When a surface Ru atom (bonded to 6 Al and 4 Ru, and to N of the adsorbate; 0.2 Å above the adsorbate-free surface's top heavy atom) beside intact adsorbed SiMe3(NMe2) on clean RuAl(110) (θ = 1.00 nm⁻²) is calculated with r²SCAN+rVV10, the minimum bond distance r_min(Ru–Al) is 2.59 Å, the longest Ru–Al bond is 2.71 Å, the lower end of the Ru–Ru bond-length range is 2.95 Å, the d_max(Ru–Ru) is 3.13 Å and the Ru–N bond length to the adsorbate is 2.40 Å.